amorphous Si2N2O with 1.7 NH2, 3.4 OH and 3.4 NH per nm², tricarbonyl(trimethylenemethane)ruthenium adsorbed, 1.18 nm² cell
functional: r2SCAN+rVV10
remark: one patch of a glass that a learned potential made; the slab has a lower form
minimum H(molecule)–N(surface) distance: 2.39 Å
Q_Bader(adsorbate): 0.00 e

InGaZnO4 in the amorphous state, Zn atom (bonded to 4 O; 3.71 Å from the defect) at interstitial H (charge -1; as H on metal; nearest metals In at 1.9 Å, In at 2.0 Å, Zn at 3.3 Å, Zn at 3.3 Å and Ga at 3.3 Å)
functional: r²SCAN
remark: not checked against measurements; a learned potential made the glass; usually not the lowest form at this charge; without the cell's charged background, about 0.2 eV higher per unit of positive charge; with the core hole its sign may differ
Zn 1s XPS binding energy shift (initial-state approximation) referenced to the mean of all Zn sites in the defect-free film: -0.05 eV
Zn 1s binding energy shift in the initial-state approximation, relative to the same atom without the defect: -0.13 eV